{"compound": "HfZrIr6", "space_group": "P4/mmm", "method": "DFT (r2SCAN)", "Hf 5d partial density of states at the Fermi level per eV per Hf atom": 0.35, "Zr 4d partial density of states at the Fermi level per eV per Zr atom": 0.27, "Ir 5d partial density of states at the Fermi level per eV per Ir atom": 0.63}
{"compound": "B1 Pd4 Sr1", "space_group": "Pnma, no. 62", "method": "DFT (r2SCAN)", "Sr 4d partial density of states at the Fermi level per eV per Sr atom": 0.20, "Pd 4d partial density of states at the Fermi level per eV per Pd atom": 0.16, "B 2p partial density of states at the Fermi level per eV per B atom": 0.29}
{"compound": "alpha-Sm", "method": "DFT (r2SCAN)", "Sm 5d partial density of states at the Fermi level per eV per Sm atom": 0.96}
{"compound": "Cu2 Ga9 Mg3", "space_group": "Immm, no. 71", "method": "DFT (r2SCAN)", "Cu 3d partial density of states at the Fermi level per eV per Cu atom": 0.096, "Ga 4s partial density of states at the Fermi level per eV per Ga atom": 0.083, "Ga 4p partial density of states at the Fermi level per eV per Ga atom": 0.25}
{"compound": "Ir1 Ni7 Pt4", "space_group": "P-3m1, no. 164", "method": "DFT (r2SCAN)", "Ni 3d partial density of states at the Fermi level per eV per Ni atom": 0.85, "Ir 5d partial density of states at the Fermi level per eV per Ir atom": 0.55, "Pt 5d partial density of states at the Fermi level per eV per Pt atom": 0.41}
{"compound": "Ni2 Si2 U1", "space_group": "I4/mmm, no. 139", "method": "DFT (r2SCAN)", "U 6d partial density of states at the Fermi level per eV per U atom": 0.37, "U 5f partial density of states at the Fermi level per eV per U atom": 1.08, "Ni 3d partial density of states at the Fermi level per eV per Ni atom": 0.43, "Si 3p partial density of states at the Fermi level per eV per Si atom": 0.17}
{"compound": "Pt1 S2 Te3 Y6", "space_group": "C2/m, no. 12", "method": "r²SCAN+rVV10", "Y 4d partial density of states at the Fermi level per eV per Y atom": 0.49, "Pt 5d partial density of states at the Fermi level per eV per Pt atom": 0.10, "Te 5s partial density of states at the Fermi level per eV per Te atom": 0.005, "Te 5p partial density of states at the Fermi level per eV per Te atom": 0.073, "S 3p partial density of states at the Fermi level per eV per S atom": 0.040}
{"compound": "C12 Rh5 Tm8", "space_group": "C2/m, no. 12", "method": "DFT (r2SCAN)", "Tm 5d partial density of states at the Fermi level per eV per Tm atom": 0.18, "Rh 4d partial density of states at the Fermi level per eV per Rh atom": 0.25, "C 2p partial density of states at the Fermi level per eV per C atom": 0.10}
{"compound": "Ag1 Cu4 Nd1", "space_group": "F-43m, no. 216", "method": "DFT (r2SCAN)", "Nd 5d partial density of states at the Fermi level per eV per Nd atom": 0.82, "Cu 3d partial density of states at the Fermi level per eV per Cu atom": 0.14, "Ag 4d partial density of states at the Fermi level per eV per Ag atom": 0.024}
{"compound": "Ge1 Ti2", "space_group": "I4/mmm, no. 139", "method": "DFT (r2SCAN)", "Ti 3d partial density of states at the Fermi level per eV per Ti atom": 0.89, "Ge 4s partial density of states at the Fermi level per eV per Ge atom": 0.006, "Ge 4p partial density of states at the Fermi level per eV per Ge atom": 0.12}
{"compound": "Al1 Au7 Zn2", "space_group": "P3m1, no. 156", "method": "DFT (r2SCAN)", "Au 5d partial density of states at the Fermi level per eV per Au atom": 0.088, "Zn 3d partial density of states at the Fermi level per eV per Zn atom": 0.007, "Al 3p partial density of states at the Fermi level per eV per Al atom": 0.44}
{"compound": "Cu2 Ga2 La1 Sc1", "space_group": "P-3m1, no. 164", "method": "DFT (r2SCAN)", "La 5d partial density of states at the Fermi level per eV per La atom": 0.93, "La 4f partial density of states at the Fermi level per eV per La atom": 0.068, "Sc 3d partial density of states at the Fermi level per eV per Sc atom": 0.47, "Cu 3d partial density of states at the Fermi level per eV per Cu atom": 0.10, "Ga 4s partial density of states at the Fermi level per eV per Ga atom": 0.015, "Ga 4p partial density of states at the Fermi level per eV per Ga atom": 0.41}
{"compound": "Sc2Pd2Zn3", "space_group": "C2/m", "method": "DFT (r2SCAN)", "Sc 3d partial density of states at the Fermi level per eV per Sc atom": 0.97, "Pd 4d partial density of states at the Fermi level per eV per Pd atom": 0.12, "Zn 3d partial density of states at the Fermi level per eV per Zn atom": 0.011}
{"compound": "Ir2 Y1 Zr3", "space_group": "Pmc21, no. 26", "method": "DFT (r2SCAN)", "Y 4d partial density of states at the Fermi level per eV per Y atom": 0.73, "Zr 4d partial density of states at the Fermi level per eV per Zr atom": 0.93, "Ir 5d partial density of states at the Fermi level per eV per Ir atom": 0.24}
{"compound": "Au8 Ga2 Ge1", "space_group": "C2/m, no. 12", "method": "DFT (r2SCAN)", "Au 5d partial density of states at the Fermi level per eV per Au atom": 0.079, "Ga 4s partial density of states at the Fermi level per eV per Ga atom": 0.11, "Ga 4p partial density of states at the Fermi level per eV per Ga atom": 0.31, "Ge 4s partial density of states at the Fermi level per eV per Ge atom": 0.13, "Ge 4p partial density of states at the Fermi level per eV per Ge atom": 0.29}
{"compound": "Ga8 Pd3 Sr3", "space_group": "Immm, no. 71", "method": "DFT (r2SCAN)", "Sr 4d partial density of states at the Fermi level per eV per Sr atom": 0.23, "Pd 4d partial density of states at the Fermi level per eV per Pd atom": 0.14, "Ga 4s partial density of states at the Fermi level per eV per Ga atom": 0.025, "Ga 4p partial density of states at the Fermi level per eV per Ga atom": 0.27}
{"compound": "La5Ru2Pt", "space_group": "I4/mcm", "method": "DFT (r2SCAN)", "La 5d partial density of states at the Fermi level per eV per La atom": 0.70, "La 4f partial density of states at the Fermi level per eV per La atom": 0.068, "Ru 4d partial density of states at the Fermi level per eV per Ru atom": 0.27, "Pt 5d partial density of states at the Fermi level per eV per Pt atom": 0.11}
{"compound": "In6 Pd4 Sr1", "space_group": "P-6m2, no. 187", "method": "DFT (r2SCAN)", "Sr 4d partial density of states at the Fermi level per eV per Sr atom": 0.35, "Pd 4d partial density of states at the Fermi level per eV per Pd atom": 0.21, "In 5s partial density of states at the Fermi level per eV per In atom": 0.078, "In 5p partial density of states at the Fermi level per eV per In atom": 0.29}
{"compound": "laitakarite (Bi4Se3)", "method": "r²SCAN+rVV10", "Bi 6s partial density of states at the Fermi level per eV per Bi atom": 0.001, "Bi 6p partial density of states at the Fermi level per eV per Bi atom": 0.068, "Se 4p partial density of states at the Fermi level per eV per Se atom": 0.007}
{"compound": "TiNi3Pt4", "space_group": "I4/mmm", "method": "DFT (r2SCAN)", "Ti 3d partial density of states at the Fermi level per eV per Ti atom": 0.45, "Ni 3d partial density of states at the Fermi level per eV per Ni atom": 1.51, "Pt 5d partial density of states at the Fermi level per eV per Pt atom": 0.52}
{"compound": "Au2 Bi1 Pd9", "space_group": "P4/mmm, no. 123", "method": "DFT (r2SCAN)", "Pd 4d partial density of states at the Fermi level per eV per Pd atom": 0.89, "Au 5d partial density of states at the Fermi level per eV per Au atom": 0.11, "Bi 6s partial density of states at the Fermi level per eV per Bi atom": 0.036, "Bi 6p partial density of states at the Fermi level per eV per Bi atom": 0.23}
{"compound": "Al1 Fe6 Si1", "space_group": "P4/mmm, no. 123", "method": "DFT (r2SCAN)", "Fe 3d partial density of states at the Fermi level per eV per Fe atom": 0.42, "Al 3p partial density of states at the Fermi level per eV per Al atom": 0.29, "Si 3p partial density of states at the Fermi level per eV per Si atom": 0.38}
{"compound": "Bi1 Hf1 Pd2", "space_group": "P4/mmm, no. 123", "method": "DFT (r2SCAN)", "Hf 5d partial density of states at the Fermi level per eV per Hf atom": 0.55, "Pd 4d partial density of states at the Fermi level per eV per Pd atom": 0.15, "Bi 6s partial density of states at the Fermi level per eV per Bi atom": 0.037, "Bi 6p partial density of states at the Fermi level per eV per Bi atom": 0.27}
{"compound": "B2 Fe1 Nb2", "space_group": "Immm, no. 71", "method": "DFT (r2SCAN)", "Nb 4d partial density of states at the Fermi level per eV per Nb atom": 0.42, "Fe 3d partial density of states at the Fermi level per eV per Fe atom": 0.54, "B 2p partial density of states at the Fermi level per eV per B atom": 0.11}